DFT results

At the RPBE level, the point defect Ar$_\text{i}$ in cubic Co (cobalt) (space group No. 225) (FM host, Ar pressure 1 bar, compound phases excluded) (remark: not checked against measurements; the small cell strains the interstitial, raising its energy) shows a log10 of the solubility in Ar atoms per host atom (100 °C) of -152.0, a log10 of the solubility in Ar atoms per host atom (400 °C) of -86.6 and a log10 of the solubility in Ar atoms per host atom (800 °C) of -56.2.